Simulation summary

In4Al4PAs7 [R3m], V_Al^× defect (site 3 of 4), 48-atom cell, from the pure elements / LDA (remark: doubtful: it includes the strain energy of another functional's geometry) / defect formation energy: 3.46 eV